Calculated properties

Within r²SCAN+D3(BJ), ordered Al₀.₇₅In₁.₂₅O₃ in Imm2, #44 (remark: doubtful: it includes the strain energy of another functional's geometry) is found to have an excess enthalpy over a mechanical mixture of P63/mmc Al₂O₃ and P63/mmc In₂O₃ of 143.9 meV per atom.